First-principles data

| Crystal | Space group | Case | Theory | Calculated band gap [eV] |
|---|---|---|---|---|
| monoclinic HfNTe | C2/c | - | HSEsol | 0.63 |
| monoclinic BeGeAsP | Cc | - | G0W0 with spin-orbit coupling | 1.54 |
| hexagonal AcNi₅ | P6/mmm | - | r²SCAN | 0.00 |
| Ca3In4Ga2As6 | C2/m | - | HSE | 0.29 |
| chalcopyrite Ga₀.₅Al₀.₅As | I-42d | - | HSE | 2.07 |
| BiRuS | Pbca | - | HSE | 1.14 |
| rhombohedral MoTeO₆ | R-3 | - | HSE | 2.88 |
| trigonal HgCd₂F₆ | P-3m1 | - | DD-RSH-CAM with spin-orbit coupling | 6.52 |
| LiTaO2 | P63/mmc | - | HSE06 with spin-orbit coupling | 2.47 |
| monoclinic Rb₅Gd₂Sc₃O₁₀ | C2/m | - | HSE | 4.83 |
| Bi2Mg10Te7 | Imm2 | - | r2SCAN+rVV10 | 1.94 |
| monoclinic Li₃₂ScHf₁₅N₃₁ | Cm | - | HSE | 1.88 |
| monoclinic Ra(NO₃)₂ | P2₁/m | without spin polarization | r2SCAN+rVV10 | 3.73 |
| hexagonal VRe₅N₃ | P6₃mc | - | HSE | 0.00 |
| monoclinic CuMgSi₃N₅ | Cc | - | DD-r2SCANH with spin-orbit coupling | 3.81 |
| monoclinic KSc₂₁Te₃₂ | P2/m | - | HSE | 0.67 |
| rhombohedral Bi₆TeO₁₂ | R-3 | - | HSE | 3.53 |
| orthorhombic Ca₂TaSbO₇ | Imma | - | HSE | 3.02 |
| rhombohedral ordered Sr₀.₅Ca₀.₅O₂ | R-3 | - | HSE | 5.19 |
| triclinic SrB₇C₂N₄H₃ | P1 | - | HSE | 3.42 |
| tetragonal BiZnO₂F | P4mm | - | HSE | 2.54 |
| monoclinic GdTiNbO₆ | P2₁/c | - | HSE | 5.08 |
| VO(OH) | Pnma | - | r²SCAN | 0.00 |
| cubic MgSc₆C₂O₆ | Fm-3m | - | r2SCANh | 0.57 |
| KTiON | P4/nmm | - | r²SCAN | 1.17 |
| monoclinic Ta₃Ni₅Sb₅ | C2 | - | HSE | 0.76 |
| monoclinic Sn₃O₂Br₂ | C2/m | - | r2SCAN+rVV10 | 1.72 |
| tetragonal NaYS₄ | P4/nbm | - | HSE | 1.89 |
| monoclinic NaAcN₂H₂ | C2/m | - | PBE0 | 3.58 |
| Pb15RhS32 | C2 | - | HSE | 0.00 |
| PtTe15O48 | R-3 | - | r2SCANh | 0.80 |
| CdIn2GeN4 | I-42m | - | DD-RSH-CAM with spin-orbit coupling | 1.16 |